Computed values

[r2SCAN+U] Al2Ti7O15 in P-1: elastic modulus c11 = 351 GPa, elastic modulus c12 = 163 GPa, elastic modulus c13 = 131 GPa, elastic modulus c22 = 352 GPa, elastic modulus c23 = 117 GPa, elastic modulus c33 = 385 GPa
[r2SCAN+U] Mn2FeTi3(PO4)6 in R3: elastic modulus c15 = -1.7 GPa
[r2SCAN meta-GGA] CuCoTiS4 in Imma: elastic modulus c11 = 171 GPa, elastic modulus c12 = 65.9 GPa, elastic modulus c13 = 75.0 GPa, elastic modulus c22 = 188 GPa, elastic modulus c23 = 86.0 GPa, elastic modulus c33 = 160 GPa
[r2SCAN+rVV10] Sr3Ir in Cmcm: elastic modulus c11 = 57.7 GPa, elastic modulus c12 = 18.7 GPa, elastic modulus c13 = 19.1 GPa, elastic modulus c22 = 27.4 GPa, elastic modulus c23 = 11.7 GPa, elastic modulus c33 = 43.3 GPa
[r2SCAN+rVV10] C9H11AlO2Se in P-1: elastic modulus c44 = 5.0 GPa, elastic modulus c55 = 7.4 GPa, elastic modulus c66 = 6.7 GPa, elastic modulus c14 = -2.7 GPa, elastic modulus c15 = -1.3 GPa, elastic modulus c16 = 1.3 GPa
[r2SCAN+U] LaCoTeO6 in P312: elastic modulus c11 = 273 GPa, elastic modulus c12 = 127 GPa, elastic modulus c13 = 103 GPa, elastic modulus c33 = 208 GPa, elastic modulus c44 = 62.5 GPa, elastic modulus c15 = -26.6 GPa
[r2SCAN meta-GGA] Nb3MoCo2 in Fmm2: elastic modulus c44 = 87.3 GPa, elastic modulus c55 = 78.0 GPa, elastic modulus c66 = 81.3 GPa
[r2SCAN meta-GGA] CaMg2Ga2 in I4/mmm (remark: elastically unstable): elastic modulus c11 = 48.8 GPa, elastic modulus c12 = 53.6 GPa, elastic modulus c13 = 34.5 GPa, elastic modulus c33 = 90.9 GPa, elastic modulus c44 = 35.8 GPa, elastic modulus c66 = 35.4 GPa
[r2SCAN meta-GGA] La2PdAl7 in I41md: elastic modulus c11 = 135 GPa, elastic modulus c12 = 37.7 GPa, elastic modulus c13 = 64.2 GPa, elastic modulus c33 = 136 GPa, elastic modulus c44 = 59.3 GPa, elastic modulus c66 = 56.1 GPa
[r2SCAN meta-GGA] BaRu2O8 in C2/m: elastic modulus c11 = 40.2 GPa, elastic modulus c12 = 12.8 GPa, elastic modulus c13 = 31.9 GPa, elastic modulus c22 = 53.6 GPa, elastic modulus c23 = 17.6 GPa, elastic modulus c33 = 84.7 GPa
[r2SCAN+U] CaLaMnNbO6 in Pc: elastic modulus c11 = 243 GPa, elastic modulus c12 = 111 GPa, elastic modulus c13 = 108 GPa, elastic modulus c22 = 229 GPa, elastic modulus c23 = 110 GPa, elastic modulus c33 = 220 GPa
[r2SCAN meta-GGA] Li2TaNbO6 in P4mm: elastic modulus c11 = 287 GPa, elastic modulus c12 = 85.8 GPa, elastic modulus c13 = 86.2 GPa, elastic modulus c33 = 165 GPa, elastic modulus c44 = 42.9 GPa, elastic modulus c66 = 133 GPa
[r2SCAN meta-GGA] RhVO4 in Pnc2: elastic modulus c44 = 70.7 GPa, elastic modulus c55 = 100 GPa, elastic modulus c66 = 135 GPa
[r2SCAN meta-GGA] Li3RuO4 in P2/c: elastic modulus c11 = 171 GPa, elastic modulus c12 = 51.8 GPa, elastic modulus c13 = 47.3 GPa, elastic modulus c22 = 203 GPa, elastic modulus c23 = 50.7 GPa, elastic modulus c33 = 228 GPa
[r2SCAN meta-GGA] MnNi2Zn in Fm-3m: elastic modulus c11 = 213 GPa, elastic modulus c12 = 138 GPa, elastic modulus c44 = 130 GPa
[r2SCAN+rVV10] YCdInCl6 in P-31c: elastic modulus c11 = 40.1 GPa, elastic modulus c12 = 24.0 GPa, elastic modulus c13 = 15.3 GPa, elastic modulus c33 = 17.0 GPa, elastic modulus c44 = 7.5 GPa, elastic modulus c15 = 4.7 GPa
[r2SCAN meta-GGA] Pd3AuGa4 in R3: elastic modulus c11 = 208 GPa, elastic modulus c12 = 102 GPa, elastic modulus c13 = 102 GPa, elastic modulus c33 = 217 GPa, elastic modulus c44 = 57.7 GPa, elastic modulus c14 = 4.8 GPa
[r2SCAN meta-GGA] La3FeC4 in C2/m: elastic modulus c46 = 14.3 GPa
[r2SCAN+rVV10] C14H18BrNOS in P21: elastic modulus c46 = 1.3 GPa
[r2SCAN meta-GGA] La2YNi2 in Cmmm: elastic modulus c44 = 10.4 GPa, elastic modulus c55 = 14.6 GPa, elastic modulus c66 = 25.3 GPa
[r2SCAN+rVV10] C11H11N5O4 in P-1: elastic modulus c44 = 8.3 GPa, elastic modulus c55 = 10.9 GPa, elastic modulus c66 = 12.6 GPa, elastic modulus c14 = 3.3 GPa, elastic modulus c15 = 5.6 GPa, elastic modulus c16 = 4.1 GPa
[r2SCAN+U] AgZnNiF6 in C2/c: elastic modulus c44 = 31.0 GPa, elastic modulus c55 = 29.5 GPa, elastic modulus c66 = 30.2 GPa, elastic modulus c15 = 10.9 GPa, elastic modulus c25 = -0.9 GPa, elastic modulus c35 = 9.1 GPa
[r2SCAN meta-GGA] TiV2Pt in Ama2: elastic modulus c11 = 411 GPa, elastic modulus c12 = 122 GPa, elastic modulus c13 = 122 GPa, elastic modulus c22 = 297 GPa, elastic modulus c23 = 117 GPa, elastic modulus c33 = 303 GPa
[r2SCAN meta-GGA] Ba3SrMg in C2/m: elastic modulus c46 = -0.5 GPa
[r2SCAN meta-GGA] Y3Mg3RhCuGa in P-6: elastic modulus c11 = 98.5 GPa, elastic modulus c12 = 40.7 GPa, elastic modulus c13 = 61.3 GPa, elastic modulus c33 = 94.7 GPa, elastic modulus c44 = 45.5 GPa
[r2SCAN+rVV10] C22H24CoN4O8 in P-1: elastic modulus c11 = 24.8 GPa, elastic modulus c12 = 15.7 GPa, elastic modulus c13 = 12.1 GPa, elastic modulus c22 = 65.3 GPa, elastic modulus c23 = 18.8 GPa, elastic modulus c33 = 43.3 GPa
[r2SCAN+rVV10] Pd2InF8 in C2/m: elastic modulus c11 = 116 GPa, elastic modulus c12 = 42.6 GPa, elastic modulus c13 = 32.1 GPa, elastic modulus c22 = 152 GPa, elastic modulus c23 = 34.9 GPa, elastic modulus c33 = 87.8 GPa
[r2SCAN meta-GGA] KBi(SO4)Cl2 in P212121: elastic modulus c44 = 12.0 GPa, elastic modulus c55 = 12.4 GPa, elastic modulus c66 = 9.9 GPa
[r2SCAN+rVV10] Sc3AsTe3 in P21/m: elastic modulus c46 = 1.8 GPa
[r2SCAN+rVV10] C9H9NO3S in P-1: elastic modulus c44 = 11.4 GPa, elastic modulus c55 = 3.9 GPa, elastic modulus c66 = 7.5 GPa, elastic modulus c14 = -1.8 GPa, elastic modulus c15 = -0.2 GPa, elastic modulus c16 = 0.6 GPa
[r2SCAN meta-GGA] Ba4RhIn in C2/c (remark: elastically unstable): elastic modulus c11 = 37.7 GPa, elastic modulus c12 = 13.0 GPa, elastic modulus c13 = 16.0 GPa, elastic modulus c22 = 38.3 GPa, elastic modulus c23 = 10.0 GPa, elastic modulus c33 = 16.8 GPa
[r2SCAN meta-GGA] Sc8CoNi2 in C2/m: elastic modulus c11 = 114 GPa, elastic modulus c12 = 49.6 GPa, elastic modulus c13 = 48.7 GPa, elastic modulus c22 = 128 GPa, elastic modulus c23 = 51.0 GPa, elastic modulus c33 = 119 GPa